First-principles data

At the r²SCAN+rVV10 level, tetragonal Ti5Te4(100)/hexagonal WC(10-11) shows a separation work of 1.68 J/m^2, a closest atomic contact across the interface of 2.18 Å and a contact potential difference V_CPD of -0.418 eV.
According to r²SCAN+rVV10, hexagonal NdGa2(10-12)/cubic RbCaF3(100) (remark: this method failed a lab check: work of separation) has a separation work of 1.13 J/m^2.
At the r²SCAN+rVV10 level, orthorhombic BaI2(001)/cubic Ge(111) shows a separation work of 0.594 J/m^2, a closest atomic contact across the interface of 2.83 Å and an interface dipole barrier of -1.00 eV.
At the r²SCAN+rVV10 level, P63/mmc TaS2(0001) on I41/a CaWO4(101) (remark: this method failed a lab check: work of separation) shows a separation work of 0.344 J/m^2.
At the r²SCAN+rVV10 level, R-3m KNdS2(10-14) on F-43m InP(110) shows a separation work of 0.606 J/m^2, a closest atomic contact across the interface of 2.65 Å and an interface dipole barrier of -1.34 eV.
According to r²SCAN+rVV10, rhombohedral LiRhO2(0001)/monoclinic BiVO4(110), coincidence cell 2 has a separation work of 1.31 J/m^2, a closest atomic contact across the interface of 1.85 Å and an interface dipole barrier of -1.57 eV.
According to r²SCAN+rVV10, cubic Sr3SnO(100)/cubic TaN(100) has a separation work of 1.36 J/m^2, a closest atomic contact across the interface of 2.09 Å and a contact potential difference V_CPD of -0.111 eV.
At the r²SCAN+rVV10 level, cubic Au(100)/orthorhombic Rb2PtS2(011) (remark: this method failed a lab check: work of separation) shows a separation work of 0.687 J/m^2.